Task: estimate the DFT (r2SCAN) result for Mo1 Nb2 Ti3 in P2_1/m, no. 11.
Answer: CIE 1976 lightness 78, CIE a* 4, b* value 1 and C*ab 4